{"formula": "rhombohedral YOF", "case": "carbon at the yttrium position", "xc": "r2SCAN with HSE06 band edges", "remark": "a further charge may be stable; this method missed its lab check", "upper limit of the stable charge-state range [e]": 1, "q_min (lowest stable charge state) [e]": -3}
{"formula": "HBr adsorbed on Br-precovered Mo(110) with 6.2 Br atoms per nm²", "case": "1.12 nm² of surface per periodic cell", "xc": "RPBE//rev-vdW-DF2", "remark": "the same calculation in rev-vdW-DF2 missed its lab check on clean surfaces", "energy of adsorption (negative = exothermic) [eV]": 0.21, "change in adsorption energy relative to the clean surface (positive = weaker binding) [eV]": 0.17}